formula & symmetry & system & functional & result \\
\hline
Ru2Ni & C2/c & - & PET-OMat-S (machine-learned potential) & atomic volume 12.8 Å³/atom \\
CaTaVO$_6$ & Cm & - & DFT-HSE06 & atomic volume 13.0 Å³/atom \\
Ca$_2$AgSi & Fm$\bar{3}$m & - & WC & lowest zone-center optical phonon frequency (negative if imaginary) 84.94 cm-1 \\
FrKI$_2$ & R$\bar{3}$m & - & DFT-PBEsol & lowest zone-center optical phonon frequency (negative if imaginary) 45.86 cm-1; mean clamped-ion dielectric constant 2.997; n$_∞$ (orientational average) 1.731; Δn (n$_e$ − n$_o$) 0.017 \\
RbScS$_2$O$_8$ & P$\bar{3}$m1 & - & DFT-PBEsol & static dielectric constant κ 8.0 \\
TiCu$_2$Sn & P4/mmm & - & OFR2 & formation energy -0.13 eV per atom \\
V$_3$Ag$_4$ & P6/mmm & - & DFT-r2SCAN & calculated bandgap energy 0.00 eV \\
LaGd$_2$Pb$_9$ & P$\bar{3}$m1 & - & DFT-r2SCAN & D(E) averaged from about 0.4 eV below to about 0.4 eV above E$_F$ 0.640 states/eV per atom; spin polarisation of the electronic states near the Fermi level -6.00 %; maximum phonon frequency at Γ (simulation cell) 117.8 cm-1; largest on-site spin moment 7.185 μB; ΔE$_{mix}$ vs. Pm$\bar{3}$m GdPb$_3$ and Pm$\bar{3}$m LaPb$_3$ -0.523 meV atom⁻¹ \\
ScInZr$_2$C$_4$ & Cmmm & - & HISS & D(E) averaged from about 0.2 eV below to about 0.2 eV above E$_F$ 0.421 states/eV per atom \\
B2NP & Pmn21 & - & WC & calculated bandgap energy 0.36 eV \\
wolframite-type scandium tantalate & - & - & DFT-HSE06 & calculated minimum direct band gap 5.834 eV \\
ordered Sr$_{0.5}$Ca$_{0.5}$Cd & Fm$\bar{3}$m & same cell size and shape as SrCaAg$_2$ & r2SCAN+SOC & D(E) averaged from about 0.2 eV below to about 0.2 eV above E$_F$ 0.628 states/eV per atom; mean Fermi speed 6.265 10⁵ m/s \\